DFT results

Within PBEsol ΔSCF on r²SCAN+rVV10 geometries, a surface O atom (bonded to Zn and Ga, and to Ga of the adsorbate; 0.6 Å below the adsorbate-free surface's top heavy atom) beside the adsorbed product of the step O-GaMe2* + H2O → O-GaMe(OH)* + CH4 (earlier: GaMe3 binds at O-H and loses Me as CH4) on a-InGaZnO<sub>4</sub> (6.9 OH/nm²) (areal coverage of 0.86 per square nanometer) (remark: its lab check passed, but had no case like this; one small patch, and a learned potential made the glass; the surface is metastable, as it has a lower form; the product may have lower forms) is found to have a core-level O 1s binding energy (from the vacuum level of the adsorbate-free surface, calibrated to one measured line) of 535.23 eV and a core-level O 1s binding-energy shift (relative to the substrate's own line) of 0.58 eV.

Within HSE06 ΔSCF on r²SCAN+rVV10 geometries, a surface O atom (bonded to Si, and to Si of the adsorbate; 0.4 Å below the adsorbate-free surface's top heavy atom) beside the adsorbed product of the step O-Si(OEt)3* + H2O → O-Si(OH)(OEt)2* + EtOH (earlier: Si(OEt)4 binds at O-H and loses OEt as EtOH) on α-cristobalite SiO<sub>2</sub>(101) surface with 4.9 single silanol groups per nm² (areal coverage of 0.61 per square nanometer) (remark: its lab check passed, but had no case like this; the product may have lower forms) is found to have a core-level O 1s binding energy (from the vacuum level of the adsorbate-free surface, calibrated to one measured line) of 538.06 eV and a core-level O 1s binding-energy shift (relative to the substrate's own line) of 0.10 eV.